First-principles data

| formula | symmetry | theory | calculated band-gap energy [eV] | measured |
|---|---|---|---|---|
| MgBaOTe | P63mc, #186 | HSEsol | 3.63 | - |
| vacancy-ordered double perovskite SnCs2Br6 | Fm-3m, #225 | HSE06 | 2.36 | - |
| Bi2PbSe4 | R-3m, #166 | r²SCAN+rVV10 | 0.71 | band gap = 0.32 eV |
| In4Ni7Ti4 | P-43m, #215 | r2SCAN | 0.00 | - |
| GaLiRb2F6 | R-3m, #166 | r2SCAN | 7.47 | - |
| TaLuO4 | I41/a, #88 | HSE06 | 6.04 | - |
| double perovskite IrNiLa2O6 | - | r2SCAN | 0.00 | - |
| rhombohedral LaOF | - | HSE06 | 5.87 | - |
| Al4Re3W | P4mm, #99 | r2SCAN | 0.00 | - |
| Ba2PH | R-3m, #166 | r²SCAN+rVV10 | 1.49 | - |
| Mo2HfO8 | P-3m1, #164 | HSE06 | 4.80 | - |
| LaMnON | Pmmn | HSE06 | 1.50 | - |
| MoSb2O6 | Fmm2, #42 | r²SCANh | 3.16 | - |
| ZnCaSi2O6 clinopyroxene | - | HSE06 | 6.18 | - |
| MoLi2O4 | I-42d, #122 | HSE06 | 5.69 | - |
| NaTa2O4Cl3 | I4/mmm | HSE06 | 3.65 | - |